Simulation summary

wurtzite-type GaN with indium substituted on 33.3% of the cation sites, (0001) film, biaxial strain ε = +2%, one Ga32In16N48 quasirandom cell, no domain walls | r2SCAN+rVV10 | clamped-ion piezoelectric constant e33 -0.77 C/m² | internal-strain part of the piezoelectric constant e33 2.03 C/m² | clamped-ion elastic constant C33 375 GPa
bare W(100), one impact of a neutral 8 eV He atom, incident along the normal, on a line that passes 0.77 Å from W at the top and 1.23 Å from W 1.5 Å below the top, slab at 0 K, depths below the host's highest atom, negative above it | r2SCAN molecular dynamics (remark: one trajectory, not a mean) | gain in potential energy (at 93.2 fs) 0.30 eV
reaction Ir(cod)* → Ir(cyclo[CCH2CH2CHCHCH2CH2CH])* + H* on Si-terminated IrSi(011) (axes b < a < c), cod: 1,5-cyclooctadiene | harmonic transition-state theory on rev-vdW-DF2 (remark: this method missed its lab check on barriers) | log10 of the forward rate constant in s⁻¹ (200 °C) -0.9 | log10 of the forward rate constant in s⁻¹ (300 °C) 1.4 | log10 of the forward rate constant in s⁻¹ (400 °C) 3.1 | log10 of the backward rate constant in s⁻¹ (300 °C, per site at unit coverages) 3.3
amorphous oxide with a metal composition of In:Ga:Zn = 2:1:1, O atom (bonded to 4 In; 2.63 Å from the defect) at an O vacancy holding one H (charge +1; as H on metal; the missing O was bonded to 3 In and 1 Zn; nearest metals In at 1.9 Å, In at 2.2 Å, In at 2.3 Å, Ga at 3.5 Å and Zn at 3.5 Å) | HSE06 on r2SCAN geometries (remark: such values missed their lab check; a learned potential made the glass; includes a lasting rearrangement of the glass) | quadrupole coupling C_Q of ¹⁷O 4.03 MHz
(2×2)-O/Ru(0001) with 1/4 ML of O at hcp sites, reaction SiMe3(NMe2) → SiMe3* + NMe2* (dissociative adsorption), 1.01 nm² supercell | r2SCAN+rVV10 (remark: this method missed its lab check on barriers; a higher saddle may lie on the way) | activation barrier (from the adsorbed state) 0.59 eV | transition-state energy (relative to the separated reactants) -0.62 eV | reverse barrier 1.23 eV | overall barrier (largest rise from any state to a later one) 0.59 eV
an adatom of Mo on free-standing monolayer 2H-MoTe2 | rev-vdW-DF2 (remark: the same atoms are lower as another defect; not checked against measurements) | formation energy when neutral (from bcc Mo) 5.56 eV | formation energy when neutral (Mo-rich) 5.56 eV | formation energy when neutral (Te-rich) 6.09 eV
SiO2(101) surface (α-cristobalite) bearing 4.9 OH/nm² as single silanols, reaction O-H* + Mo(NMe2)4 → O-Mo(NMe2)3* + HNMe2 (first ligand exchange), 1.63 nm² supercell | r2SCAN+rVV10 (remark: not checked against measurements) | adsorption energy before reaction (negative if bound) -0.97 eV | reaction energy (from the separated reactants to the separated products, at the best site found) -1.06 eV
aqueous half-reaction [Cu(C3H5NO2S)(H2O)3] + e⁻ ⇌ [Cu(C3H5NO2S)(H2O)]⁻ + 2 H2O, ligand, in any protonation state: L-cysteinate | PBE0-D3(BJ)/SMD//B3LYP-D4 with 12 explicit outer waters (remark: the method's mean absolute error on like measurements is 0.19 V) | standard reduction potential vs SHE -0.17 V
substitutional As at a lattice site 0.7 Å below the stepped Ir(211) surface, arsenic relaxes away from the ideal site | RPBE on rescaled rev-vdW-DF2 geometries (remark: the same calculation in rev-vdW-DF2 missed its lab check on pure metals; metastable, as the impurity lies lower away from the site) | substitution energy (As taken from gaseous AsH3 minus 3/2 H2, Ir returned to solid Ir) -0.67 eV | segregation energy (from the like site 4.6 Å deep, negative if this site is favored) -1.89 eV
cubic scandium(III) oxide, B_O defect | G₀W₀@r2SCAN + r2SCAN relaxation energies (remark: the host's gap may be too narrow; the carriers probably lie mostly on the host's atoms; not converged with the cell's size; not checked against measurements) | transition level above valence band (+3/+2) 4.18 eV
bare a-HfO2, ligand transfer O* + NbF5 → O-NbF4* + F*, which hands F to a top Hf atom (originally bonded to 5 O), 1.19 nm² supercell | RPBE//r2SCAN+rVV10 (remark: not checked against measurements; a higher saddle may lie on the way; a ligand has nearly transferred in the adsorbed state; one patch of a glass that a learned potential made) | activation barrier (from the adsorbed state) 0.61 eV
intermediate complex in the ligand exchange SnCl2 + Al(CH3)3 → Sn(CH3)Cl + Al(CH3)2Cl in the gas phase, singlet, both breaking and forming bonds present | ωB97X-D3(BJ) | Sn-Cl distance (bond that the reaction breaks) 2.57 Å | Sn-Cl Mayer bond order (bond that the reaction breaks) 0.53 | Al-C distance (bond that the reaction breaks) 2.15 Å | Al-C Mayer bond order (bond that the reaction breaks) 0.57 | Sn-C distance (bond that the reaction forms) 2.42 Å | Sn-C Mayer bond order (bond that the reaction forms) 0.56